First-principles data

When FFeO3Se in No. 14 is calculated with r2SCAN+U, the mean Bader charge (Fe) is 2.03 e, the mean Bader charge (Se) is 2.17 e, the mean Bader charge (O) is -1.15 e and the mean Bader charge (F) is -0.75 e. We ran r2SCAN+rVV10 on Pb4SnTeS4 in R3m and found that its mean Bader charge (Pb) is 1.01 e, its mean Bader charge (Sn) is 0.91 e, its mean Bader charge (Te) is -0.74 e and its mean Bader charge (S) is -1.05 e. When Cd2O14P4Si in No. 15 is calculated with r2SCAN, the mean Bader charge (Cd) is 1.47 e, the mean Bader charge (Si) is 3.38 e, the mean Bader charge (P) is 3.89 e and the mean Bader charge (O) is -1.56 e. When Ag3F12Mg4 in No. 204 is calculated with r2SCAN, the mean Bader charge (Ag) is 0.97 e, the mean Bader charge (Mg) is 1.80 e and the mean Bader charge (F) is -0.84 e. When K2NaPaTe4 in P2/m is calculated with r2SCAN+rVV10, the mean Bader charge (K) is 0.79 e, the mean Bader charge (Na) is 0.85 e, the mean Bader charge (Pa) is 1.94 e and the mean Bader charge (Te) is -1.09 e. We ran r2SCAN on EuFrO2 in No. 194 and found that its mean Bader charge (Fr) is 0.79 e, its mean Bader charge (Eu) is 1.99 e and its mean Bader charge (O) is -1.39 e. When C14H14Au2Cl2FeO2 in No. 2 is calculated with r2SCAN+rVV10, the mean Bader charge (Fe) is 0.86 e, the mean Bader charge (Au) is 0.24 e, the mean Bader charge (H) is 0.10 e, the mean Bader charge (C) is 0.05 e, the mean Bader charge (O) is -1.15 e and the mean Bader charge (Cl) is -0.57 e. We ran r2SCAN+U+rVV10 on LiCr3Cl8 in R-3m and found that its mean Bader charge (Li) is 0.91 e, its mean Bader charge (Cr) is 1.49 e and its mean Bader charge (Cl) is -0.67 e. When AuTc2Zr3 in No. 123 is calculated with r2SCAN, the mean Bader charge (Zr) is 1.44 e, the mean Bader charge (Tc) is -1.44 e and the mean Bader charge (Au) is -1.44 e. When Ca3Si2Zn in No. 62 is calculated with r2SCAN, the mean Bader charge (Ca) is 1.36 e, the mean Bader charge (Zn) is -0.41 e and the mean Bader charge (Si) is -1.83 e. We ran r2SCAN on AgSnSr in No. 44 and found that its mean Bader charge (Sr) is 1.37 e, its mean Bader charge (Ag) is -0.63 e and its mean Bader charge (Sn) is -0.74 e. We ran r2SCAN+rVV10 on CoSe in Pmmn and found that its mean Bader charge (Co) is 0.54 e and its mean Bader charge (Se) is -0.54 e. We ran r2SCAN+rVV10 on AuBaBi2Ir in No. 11 and found that its mean Bader charge (Ba) is 1.30 e, its mean Bader charge (Ir) is -1.07 e, its mean Bader charge (Au) is -0.65 e and its mean Bader charge (Bi) is 0.21 e. When Br6GdTl3 in No. 14 is calculated with r2SCAN+rVV10, the mean Bader charge (Tl) is 0.70 e, the mean Bader charge (Gd) is 2.00 e and the mean Bader charge (Br) is -0.68 e. We ran r2SCAN on GdPaRh2 in No. 11 and found that its mean Bader charge (Gd) is 1.44 e, its mean Bader charge (Pa) is 1.42 e and its mean Bader charge (Rh) is -1.43 e. We ran r2SCAN+rVV10 on BaBi2F12 in No. 1 and found that its mean Bader charge (Ba) is 1.79 e, its mean Bader charge (Bi) is 3.01 e and its mean Bader charge (F) is -0.65 e. When TiMo2Al in F-43m is calculated with r2SCAN, the mean Bader charge (Ti) is 1.20 e, the mean Bader charge (Mo) is -0.79 e and the mean Bader charge (Al) is 0.38 e. When C26H24Br2CoN4O8 in No. 2 is calculated with r2SCAN+rVV10, the mean Bader charge (N) is -1.34 e, the mean Bader charge (H) is 0.25 e, the mean Bader charge (Co) is 1.43 e, the mean Bader charge (C) is 0.31 e, the mean Bader charge (O) is -1.26 e and the mean Bader charge (Br) is -0.10 e. We ran r2SCAN+rVV10 on C10H20CaN2O8S2 in P-1 and found that its mean Bader charge (Ca) is 1.69 e, its mean Bader charge (C) is 0.34 e, its mean Bader charge (O) is -1.40 e, its mean Bader charge (N) is -1.32 e, its mean Bader charge (H) is 0.10 e and its mean Bader charge (S) is 3.37 e. We ran r2SCAN on CeNdN2 in R-3m and found that its mean Bader charge (Ce) is 1.84 e, its mean Bader charge (Nd) is 1.75 e and its mean Bader charge (N) is -1.79 e. When AsBiHfTi in No. 187 is calculated with r2SCAN, the mean Bader charge (Hf) is 1.57 e, the mean Bader charge (Ti) is 1.34 e, the mean Bader charge (Bi) is -1.13 e and the mean Bader charge (As) is -1.78 e. When Al2CrS4 in No. 2 is calculated with r2SCAN, the mean Bader charge (Al) is 2.37 e, the mean Bader charge (Cr) is 1.24 e and the mean Bader charge (S) is -1.50 e. We ran r2SCAN+rVV10 on GaSe2 in No. 1 and found that its mean Bader charge (Ga) is 1.04 e and its mean Bader charge (Se) is -0.52 e. We ran r2SCAN on Mo2O9SbY in No. 15 and found that its mean Bader charge (Y) is 2.37 e, its mean Bader charge (Mo) is 2.75 e, its mean Bader charge (Sb) is 2.02 e and its mean Bader charge (O) is -1.10 e. We ran r2SCAN on Al9Ca3Zn2 in No. 71 and found that its mean Bader charge (Ca) is 1.30 e, its mean Bader charge (Zn) is -0.89 e and its mean Bader charge (Al) is -0.24 e. When Ho5NiPb3 in No. 193 is calculated with r2SCAN, the mean Bader charge (Ho) is 1.42 e, the mean Bader charge (Ni) is -1.56 e and the mean Bader charge (Pb) is -1.84 e. When C3Hf4Ta2Zn3 in No. 15 is calculated with r2SCAN, the mean Bader charge (Hf) is 1.68 e, the mean Bader charge (Ta) is 1.30 e, the mean Bader charge (Zn) is -0.94 e and the mean Bader charge (C) is -2.17 e. When CuSSb in No. 62 is calculated with r2SCAN, the mean Bader charge (Cu) is 0.44 e, the mean Bader charge (Sb) is 0.39 e and the mean Bader charge (S) is -0.83 e. We ran r2SCAN on Mo4Ta in No. 139 and found that its mean Bader charge (Ta) is 0.61 e and its mean Bader charge (Mo) is -0.15 e. When La8GeSb5 in I-4 is calculated with r2SCAN+rVV10, the mean Bader charge (La) is 1.33 e, the mean Bader charge (Ge) is -1.92 e and the mean Bader charge (Sb) is -1.74 e. We ran r2SCAN+U on O24P6Sn2TiV3 in No. 1 and found that its mean Bader charge (Ti) is 2.53 e, its mean Bader charge (Sn) is 1.54 e, its mean Bader charge (V) is 2.17 e, its mean Bader charge (P) is 3.90 e and its mean Bader charge (O) is -1.48 e. When Au2La5Ni in No. 55 is calculated with r2SCAN, the mean Bader charge (La) is 1.08 e, the mean Bader charge (Ni) is -1.61 e and the mean Bader charge (Au) is -1.88 e.